{"formula": "Mg25Mn2Se27", "sg": "R3m", "case": "far pair", "xc": "HISS", "remark": "doubtful: it includes the strain energy of another functional's geometry", "defect pairing energy (negative when pairing is favourable) [eV]": -0.001}
{"formula": "Zn25Cd2", "sg": "Cm", "case": "far configuration", "xc": "DFT-HSE06", "remark": "doubtful: it includes the strain energy of another functional's geometry", "defect pairing energy (negative when pairing is favourable) [eV]": 0.082}
{"formula": "Sc6Al2PO11", "sg": "P1", "case": "near configuration", "xc": "DFT-PBEsol", "defect pairing energy (negative when pairing is favourable) [eV]": -3.503}
{"formula": "Zr4Ti7VMo4", "sg": "I4/mmm", "case": "pair in the middle configuration", "xc": "r2SCAN+D3(BJ)-ATM+SOC", "remark": "doubtful: it includes the strain energy of another functional's geometry", "defect pairing energy (negative when pairing is favourable) [eV]": 0.009}
{"formula": "Ca9Ag18Cd2Ga16", "sg": "C2/m", "case": "far configuration", "xc": "WC", "remark": "doubtful: it includes the strain energy of another functional's geometry", "defect pairing energy (negative when pairing is favourable) [eV]": -0.021}
{"formula": "Ba7Tl12Zn2S14", "sg": "P1", "case": "far configuration", "xc": "PET-OMat-S (machine-learned potential)", "remark": "doubtful: it includes the strain energy of another functional's geometry", "defect pairing energy (negative when pairing is favourable) [eV]": -0.362}
{"formula": "AgAu5Zn3Ga6", "sg": "P31m", "case": "pair in the middle configuration", "xc": "DFT-PBEsol", "remark": "doubtful: the cell, or its vacuum, may be too small for this result", "defect pairing energy (negative when pairing is favourable) [eV]": -0.012}
{"formula": "In7NiSe8", "sg": "Cm", "case": "far pair", "xc": "MACE-MPA-0 (machine-learned potential)", "remark": "doubtful: it includes the strain energy of another functional's geometry", "defect pairing energy (negative when pairing is favourable) [eV]": -0.120}
{"formula": "Au2SiSb5Se6", "sg": "Cm", "case": "far configuration", "xc": "DFT-PBEsol", "remark": "doubtful: the reference from which the result counts may be unsound", "defect pairing energy (negative when pairing is favourable) [eV]": 0.202}
{"formula": "Mg7CuSi4", "sg": "Cm", "case": "pair in the middle configuration", "xc": "mBEEF", "remark": "doubtful: it includes the strain energy of another functional's geometry", "defect pairing energy (negative when pairing is favourable) [eV]": 0.550}
{"formula": "W8Ge2GaSi13", "sg": "Imm2", "case": "far configuration", "xc": "mBEEF", "remark": "doubtful: it includes the strain energy of another functional's geometry", "defect pairing energy (negative when pairing is favourable) [eV]": 0.321}
{"formula": "YSc6InSiN7", "sg": "P1", "case": "near configuration", "xc": "r2SCAN+D3(BJ)-ATM", "remark": "doubtful: it includes the strain energy of another functional's geometry", "defect pairing energy (negative when pairing is favourable) [eV]": -4.296}
{"formula": "Zr2Rh25", "sg": "I4/mmm", "case": "pair in the middle configuration", "xc": "DFT-HSE06", "remark": "doubtful: it includes the strain energy of another functional's geometry", "defect pairing energy (negative when pairing is favourable) [eV]": 0.078}
{"formula": "Ga7HgP4As4", "sg": "P1", "case": "far pair", "xc": "r2SCAN+SOC", "remark": "doubtful: it includes the strain energy of another functional's geometry", "defect pairing energy (negative when pairing is favourable) [eV]": -1.215}
{"formula": "TaPd11Sn4", "sg": "Ama2", "case": "far configuration", "xc": "DFT-r2SCAN", "remark": "doubtful", "defect pairing energy (negative when pairing is favourable) [eV]": -0.331}
{"formula": "Ir4SnP11", "sg": "Pmm2", "case": "near configuration", "xc": "DFT-r2SCAN", "defect pairing energy (negative when pairing is favourable) [eV]": 0.081}
{"formula": "ordered Ir3Te7.5Se0.5", "sg": "P-1", "case": "far configuration", "xc": "PET-MAD-S 1.6 (machine-learned potential)", "defect pairing energy (negative when pairing is favourable) [eV]": 0.004}
{"formula": "HfPb5O8", "sg": "P-4b2", "case": "far pair", "xc": "PET-OMat-S (machine-learned potential)", "defect pairing energy (negative when pairing is favourable) [eV]": -0.030}
{"formula": "ordered Ba2.5Sr0.5Zn3Ga", "sg": "P1", "case": "far configuration", "xc": "DFT-HSE06", "remark": "doubtful: it includes the strain energy of another functional's geometry", "defect pairing energy (negative when pairing is favourable) [eV]": 0.049}
{"formula": "ordered Cu2ZnSnSe0.5S3.5", "sg": "Cc", "case": "far configuration", "xc": "MS0", "remark": "doubtful: it includes the strain energy of another functional's geometry", "defect pairing energy (negative when pairing is favourable) [eV]": -0.017}
{"formula": "Pb8Sn4S9BrSe2", "sg": "Cm", "case": "near configuration", "xc": "r2SCAN+rVV10", "remark": "doubtful: it includes the strain energy of another functional's geometry", "defect pairing energy (negative when pairing is favourable) [eV]": 0.402}
{"formula": "Hf9Zr3N5F", "sg": "P-1", "case": "near configuration", "xc": "optB88-vdW", "remark": "doubtful: it includes the strain energy of another functional's geometry", "defect pairing energy (negative when pairing is favourable) [eV]": -0.099}
{"formula": "Si15Cl", "sg": "R-3m", "case": "near configuration", "xc": "DFT-r2SCAN", "remark": "doubtful: it includes the strain energy of another functional's geometry", "defect pairing energy (negative when pairing is favourable) [eV]": -2.421}
{"formula": "Cu6As2PS7", "sg": "Cc", "case": "pair in the middle configuration", "xc": "DFT-HSE06", "remark": "doubtful: it includes the strain energy of another functional's geometry", "defect pairing energy (negative when pairing is favourable) [eV]": -0.105}